Computed values

trigonal V2C (P-3m1), dilute limit of Cr doping
functional: DFT-r2SCAN
solution energy of Cr on the V site: 0.67 eV
solution energy of Cr on the V site at saturation: 0.67 eV
relaxation volume of Cr on the V site: -1.2 Å^3
binding energy between a vacancy and substitutional chromium on the vanadium site: 0.29 eV